First-principles data

Formula; Symmetry; System; Theory; Cell volume per atom [Å³ per atom]
monoclinic ZrTi₄Ir; #12; -; DFT (PBEsol); 16.6
Li2TaO3; C2/m; Immm order; DFT (PBEsol); 9.1
Sr2RuPbO6; P4/mmm; -; SevenNet-l3i5 (machine-learned potential); 14.2
hexagonal KCoBr₃; #194; spins ferromagnetic; DFT (r2SCAN); 28.9
NaLi3Au4Br8; R-3m; +1.2% biaxial strain in the (0001) plane; DFT (r2SCAN); 28.2
monoclinic Hf₂TiSiO₈; #10; at 9 GPa; MS-B86bl; 10.6
Ba2CuPd3Zn4; C222; +1% uniaxial strain along [100]; PET-OMAD-S (machine-learned potential); 20.2
tetragonal Ir₃Rh; #139; -; DFT (PBEsol); 13.9